Calculations on Cu5Si2S7 in Cc with DFT-r2SCAN yield an E<sub>f</sub> of -0.54 eV atom⁻¹.

Calculations on a (110) slab of BaMg<sub>2</sub>PtAg intermetallic in No. 107 (outermost layer 2 Mg, subsurface BaPtAg and, on the other side, outermost layer BaPtAg, subsurface 2 Mg) with DFT-r2SCAN yield an avg. surface energy γ<sub>s</sub> of 0.79 J/m^2 and an average tensile surface stress (τ<sub>11</sub> + τ<sub>22</sub>)/2 of 0.4 N/m.

Calculations on a (0001) slab of BaCa<sub>2</sub>MgSi<sub>2</sub>O<sub>8</sub> in No. 147 (outermost layer a half-occupied layer of BaO<sub>2</sub>, subsurface Si, from the bulk band edges) with DFT-r2SCAN yield an electron affinity χ of 0.11 eV.

With DFT-HSE06, we obtain for a (103) slab of Ruddlesden-Popper SrLa<sub>2</sub>Al<sub>2</sub>O<sub>7</sub> (outermost layer a half-occupied layer of Sr, subsurface O, from the bulk band edges) an IP of 5.44 eV.

With DFT-r2SCAN, we obtain for magnesium carbodiimide in No. 166 an E<sub>f</sub> of -0.75 eV atom⁻¹. When it is measured, the formation enthalpy is -60.3 kcal/mol (298 K).

With DFT-r2SCAN, we obtain for the (021) surface of EuAuIn2 in Cmcm (ending in Eu over In) a displacement of surface europium atoms away from the middle of the slab of -0.09 angstrom.

With DFT-r2SCAN, we obtain for a (001) slab of Ca<sub>2</sub>PO<sub>3</sub>N in No. 62 (outermost layer Ca, subsurface 2 O, from the bulk band edges) an IP of 3.83 eV.

Calculations on a (10-14) slab of BaCu<sub>2</sub>Ga intermetallic in No. 166 (outermost layer Cu, subsurface BaGa) with DFT-r2SCAN yield an electron work function of 2.68 eV.

With DFT-r2SCAN, we obtain for a neutral calcium vacancy (V<sub>Ca</sub>) in Ca<sub>5</sub>Pd<sub>2</sub> intermetallic in No. 15 (8f position, fractional coordinates 0.22, 0.08, 0.32, calcium-rich environment) an E<sub>form</sub> of 1.51 eV.

Calculations on a (010) slab of δ-manganese(II) orthogermanate (outermost layer O, subsurface Mn) with r²SCAN+U yield a displacement of surface oxygen atoms away from the middle of the slab of -0.11 angstrom.

With PBE0, we obtain for a vacancy–strontium defect pair (V<sub>O</sub>–Sr<sub>Hf</sub>) in hafnium(IV) oxide in No. 29 (remark: the host may rearrange around Sr_Hf–v_O(+2)) a metastable E(+/2+) - E<sub>VBM</sub> of 1.06 eV.

Calculations on an interstitial hydrogen atom (H<sub>i</sub>) in triclinic tungstia in No. 2 (under the most favorable growth conditions for the defect) with r²SCAN with HSE06 band edges yield a defect formation energy E^f for a mid-gap Fermi level of -0.98 eV.

With DFT-HSE06, we obtain for Si on Ga's site in Ga2TeS2 in I41md an E(−/+) - E<sub>VBM</sub> of 2.29 eV and an E<sub>CBM</sub> - E(−/+) of 0.73 eV.

Calculations on güggenite (Cu<sub>2</sub>MgO<sub>3</sub>) with DFT-r2SCAN yield an E<sub>f</sub> of -1.47 eV atom⁻¹.

With DFT-HSE06, we obtain for a germanium-on-arsenic substitution (Ge<sub>As</sub>) in arsenic anhydride in No. 92 (crystallographic site 4a located at 0.1, 0.1, 0) an E(0/+) - E<sub>VBM</sub> of 0.63 eV, a donor ionization energy (0/+) of 3.06 eV, an acceptor ionization energy (−/0) of 1.07 eV and an E<sub>CBM</sub> - E(−/0) of 2.62 eV.

Calculations on the (021) surface of BaW2O6 in C2/m (ending in 2 O over W) with r²SCAN+U yield a γ<sub>surf</sub> of 0.65 J/m^2.

With DFT-r2SCAN, we obtain for a (101) slab of BaLa<sub>2</sub>CoS<sub>5</sub> (barium lanthanum cobalt sulfide) in No. 140 (outermost layer a half-occupied layer of S, subsurface La, from the bulk band edges) an IP of 5.40 eV.

Calculations on an oxygen vacancy (V<sub>O</sub>) in B-diniobium pentoxide in No. 15 (8f site at (0.11, 0.45, 0.97), most favorable growth conditions for the defect) with r²SCAN with HSE06 band edges (remark: further charges may be stable) yield a defect formation energy E^f for a mid-gap Fermi level of -1.07 eV.

With DFT-HSE06, we obtain for the (01-12) surface of BaAl2Sb2O7 in R32 (ending in SbO over O, from the bulk band edges) an IP of 6.56 eV.

Calculations on Sn<sub>2</sub>VI<sub>6</sub> (tin vanadium iodide) in No. 12 with DFT-HSE06 yield a computed electronic band gap of a single layer of 2.74 eV.

Calculations on a neutral O vacancy in InSb(P2O7)2 in Pna21 (site 4a at 0.24 0.33 0.5, O-rich) with DFT-r2SCAN yield an E<sub>form</sub> of 3.58 eV.

With DFT-r2SCAN, we obtain for an isolated Si solute atom in Ca<sub>3</sub>Rh<sub>8</sub>B<sub>6</sub> (calcium rhodium boride) in No. 69 (remark: it replaces B) a solution enthalpy at the solid solubility limit of 0.69 eV and a volume difference relative to the pure host of 8.3 Å³ per solute atom.

Calculations on the random-alloy phase of Sn<sub>0.738</sub>Ge<sub>0.262</sub>O<sub>2</sub> in No. 136 with DFT-r2SCAN yield an average Sn–O nearest-neighbor distance of 2.05 angstrom and an average Ge–O nearest-neighbor distance of 1.93 angstrom.

With DFT-HSE06, we obtain for a (10-10) slab of Nd<sub>3</sub>UO<sub>6</sub>Cl<sub>3</sub> in No. 176 (outermost layer Cl, subsurface Nd, from the bulk band edges) (remark: 4f levels left out) an electron affinity χ of 3.82 eV.

Calculations on a (101) slab of RhAuIn<sub>4</sub> intermetallic in No. 123 (outermost layer In, subsurface In and RhAu) with DFT-r2SCAN yield an electron work function of 4.17 eV.

Calculations on a selenium-on-arsenic substitution (Se<sub>As</sub>) in trisodium arsenide in No. 194 (under the most favorable growth conditions for the defect) with r²SCAN with HSE06 band edges (remark: further charges may be stable) yield a formation energy in the +1 charge state with the Fermi level at the valence band maximum of -0.74 eV and a formation energy in the 0 charge state with the Fermi level at the valence band maximum of -0.01 eV.

Calculations on the random-alloy phase of CaMo<sub>0.25</sub>Fe<sub>0.75</sub>O<sub>3</sub> in No. 62 with r²SCAN+U yield an average magnitude of the local Fe spin moment (atomic spheres) of 3.65 Bohr magnetons and an average magnitude of the local O spin moment (atomic spheres) of 0.05 Bohr magnetons.

Calculations on a bismuth vacancy (V<sub>Bi</sub>) in thallium bismuth ditelluride in No. 166 with r²SCAN+rVV10 with HSE06 band edges (remark: further charges may be stable) yield an E(3−/+) - E<sub>VBM</sub> of 0.11 eV and an E<sub>CBM</sub> - E(3−/+) of 0.56 eV.

With r²SCAN+rVV10 with HSE06 band edges, we obtain for a selenium vacancy (V<sub>Se</sub>) in Ag<sub>2</sub>SnTeSe<sub>2</sub> in No. 36 (under the most favorable growth conditions for the defect) (remark: further charges may be stable) a defect formation energy E^f for a mid-gap Fermi level of 0.89 eV.

Calculations on a fluorine-on-sulfur substitution (F<sub>S</sub>) in Al<sub>2</sub>CS in No. 115 (under the most favorable growth conditions for the defect) with r²SCAN with HSE06 band edges yield a defect formation energy E^f for a mid-gap Fermi level of 0.42 eV.

Calculations on N on S's site in SrCuScSe2S in Cmcm (in the growth that favours it most) with r²SCAN with HSE06 band edges yield a defect formation energy E^f for a mid-gap Fermi level of 2.21 eV.

Calculations on a (111) slab of Hf<sub>3</sub>GeO<sub>8</sub> in No. 215 (outermost layer O, subsurface 3 O, from the bulk band edges) with DFT-r2SCAN yield an electron affinity χ of 2.47 eV.